Simulation summary

Crystal	Symmetry	System	Theory	Remark	Result	experiment
NaYAsBr	R3m	(11-20) slab, 8.2 Å slab	DFT (LDA)	-	surface energy 0.78 J/m²	-
In3Ga2P3As2	R3m	(11-20) slab, 4.1 Å slab	DFT (PBEsol)	-	mean distance to the nearest neighbour 2.408 Å; distance between the film's outermost nuclei 2.933 Å; shortest distance between two atoms 2.287 Å	-
Ru2GeSi	P21	(1 0 0) slab, 14.3 Å slab	DFT (PBEsol)	-	work function 4.66 eV	-
Pb3SeTe2	P-3m1	neutral Pb antisite on the Te site (Pb_Te), 24-atom cell, chemical potentials of the pure elements	DFT (LDA)	doubtful	formation energy 2.05 eV	-
cubic perovskite CsCaBr3	Pm-3m	-	PET-OMat-S+D3(BJ) (machine-learned potential)	-	volume 36.8 Å³ per atom	-
RhPtAl2	P4/mmm	neutral Al antisite on the Pt site (Al_Pt), -2.25% biaxial (001) strain, 32-atom supercell, elemental reference states	PET-OMat-S (machine-learned potential)	-	formation energy 1.62 eV	-
YScN2	P4/mmm	neutral Y vacancy, 32-atom cell	DFT (r2SCAN)	doubtful: the moment doesn't fit the electron count, so bands are partly filled on this k-mesh	net spin moment of the cell 2.777 μB; largest spin moment on one atom 0.277 μB	-
Se	P3121	Bi at a substitutional site (Bi_Se), substituted fraction x = 1/27	DFT (LDA)	-	substitution energy 0.02 eV	-
GeSi4	C2/m	neutral missing Si atom (v_Si) (site 2 of 4), supercell size: 30 atoms, chemical potential limit: Si-rich	DFT (PBE)	-	formation energy 3.15 eV	-
Zr3C2	R-3c	(0001) slab, 8.0 Å slab	vdW-DF-C09	-	density of states within about 0.4 eV of the Fermi level 0.892 states/eV per atom	-
NbMnP	Pnma	(0 1 0) slab, 5.4 Å slab	DFT (LDA)	-	density of states within about 0.2 eV of the Fermi level 1.052 states/eV per atom; spin polarisation near the Fermi level -15.13 %; largest spin moment on one atom 2.631 μB	-
hexagonal GaP	-	(10-10) slab, 13.3 Å slab	DFT (PBEsol)	-	surface energy 0.75 J/m²	GaP (zinc-blende, F-43m): surface energy = 1.9 J/m² ((110) face)
MgZn2O3	Cmc21	-	DFT (LDA)	-	hole mass (harmonic mean over directions) 0.703 m_e	-
Zn2GeO4	I-42d	neutral missing Ge atom (v_Ge), 28-atom host supercell	DFT (PBE)	-	net spin moment of the cell 4 μB; largest spin moment on one atom 0.460 μB	-
TiMoCo	Ima2	-	MACE-MPA-0 (machine-learned potential)	-	volume 14.1 Å³ per atom	-
clausthalite (PbSe)	-	(1 1 0) slab, 15.4 Å slab	SCAN	doubtful: it includes the strain energy of another functional's geometry	surface energy 0.46 J/m²	-
Ga2AlN2P	Cm	-	LAK	doubtful: it includes the strain energy of another functional's geometry	formation energy -0.57 eV per atom	-
CaAg	Cmcm	(0 1 0) slab, 5.7 Å slab	DFT (PBE)	doubtful	surface energy 0.50 J/m²	-
Ga4Al3As7	Cm	neutral Al antisite on the As site (Al_As) (site 3 of 7), 42-atom host supercell	DFT (PBE)	doubtful: the moment doesn't fit the electron count, so bands are partly filled on this k-mesh	net spin moment of the cell 0.685 μB; largest spin moment on one atom 0.055 μB	-
PbGeSSe	Pmn21	(1 0 0) slab, 6.0 Å slab	revPBE	doubtful: the cell's symmetry or starting geometry may have kept it from a lower structure	ionization potential 4.25 eV	-
Cd3S2Se	P3m1	substitutional As impurity at the S site (As_S) (site 2 of 2), substituted fraction x = 1/8	PBEsol0	doubtful	computed widest gap near the Fermi level 1.295 eV; net spin moment of the cell 0.000 μB; largest spin moment on one atom 0.000 μB	-
galena (PbS)	-	(1 1 0) slab, 6.3 Å slab	DFT (PBE)	-	work function 4.20 eV	PbS (Fm-3m): work function = 4.8 eV
Ta3Ge5Si	C2	-	DFT (PBE)	-	shortest distance between two atoms 2.625 Å	-
Ta4NbC5	C2/m	-	DFT (r2SCAN)	-	lattice constant c 13.04 Å; density 13.04 g/cm³; mean distance to the nearest neighbour 2.229 Å; mean distance from Nb to its 6 nearest neighbours 2.248 Å	-
Ti3InN	Pm-3m	-	DFT (PBE)	-	volume 14.8 Å³ per atom	-
HfCd	-	(110)-oriented film, approx. thickness: 9 Å, orientation: {100} (parent cubic basis), substitution: Ga for outermost Cd	DFT (PBE)	-	work function 3.83 eV	-
pyrite-type NiP2	-	(0 0 1) slab, 5.4 Å slab	DFT (PBEsol)	-	ionization potential 5.00 eV	-
W2Se3Te	P-3m1	neutral Te self-interstitial (Te_i), 36-atom cell, chemical potentials of the pure elements	DFT (PBE)	doubtful: it includes the strain energy of another functional's geometry	formation energy 2.65 eV	-
Ca2MgCdN2I2	Cmm2	neutral Mg antisite on the Ca site (Mg_Ca), 32-atom cell, chemical potentials of the pure elements	DFT (r2SCAN)	doubtful: it includes the strain energy of another functional's geometry	formation energy 0.70 eV	-
CsYO2	P63/mmc	neutral O vacancy, 32-atom cell, from the pure elements	DFT (PBEsol)	-	formation energy 6.58 eV	-
Ru2Si	Pnma	-	DFT (PBEsol)	-	volume 12.9 Å³ per atom	-
D019 MgCd3	P63/mmc	Hg substituting for Cd, 1 in 18	DFT (PBE)	-	substitution energy -0.06 eV	-